Simulation summary

compound & symmetry & system & method & remark & result & experiment \\
\hline
triclinic Si5Sn & P1 & As substituting for Si (site 8 of 10), substituted fraction x = 1/30 & DFT (r2SCAN) & - & calculated width of the largest electronic gap close to EF 0.202 eV; calculated E_gap (HOMO-LUMO) 0.000 eV & - \\
Sc3GaO6 & R-3 & - & DSH & - & calculated width of the largest electronic gap close to EF 7.834 eV; calculated E_gap (HOMO-LUMO) 7.834 eV & - \\
orthorhombic selenium dioxide (SeO2) & Pmc21 & Pb substituting for Se (site 2 of 2), 6.25% Pb doping & hybrid DFT (HSE06) & doubtful & calculated width of the largest electronic gap close to EF 1.967 eV & - \\
SnZnSeTe & - & neutral Sn-on-Zn antisite in a sheet, 36-atom cell & hybrid DFT (HSE06) & - & calculated width of the largest electronic gap close to EF 1.221 eV; calculated E_gap (HOMO-LUMO) 1.221 eV & - \\
Cs2Hg3I8 & P1 & Sr substituting for Cs, 1 in 4 & hybrid DFT (HSE06) & - & calculated width of the largest electronic gap close to EF 2.042 eV; calculated E_gap (HOMO-LUMO) 0.000 eV & - \\
Y3Sc4InN8 & Cm & - & TPSSh & - & calculated width of the largest electronic gap close to EF 1.124 eV; calculated E_gap (HOMO-LUMO) 1.124 eV & - \\
tetragonal BeCdGe2P4 & I-4 & Ga substituting for Ge (site 1 of 2), substituted fraction x = 1/10 & SG4 & - & calculated width of the largest electronic gap close to EF 0.905 eV; calculated E_gap (HOMO-LUMO) 0.000 eV & - \\
tetragonal cadmium diarsenide (CdAs2) & I4122 & Au substituting for As, substituted fraction x = 1/16 & r²SCAN+D4 & - & calculated width of the largest electronic gap close to EF 0.577 eV; calculated E_gap (HOMO-LUMO) 0.577 eV & undoped CdAs2 (I4122): band gap = 1.0 eV (298 K) \\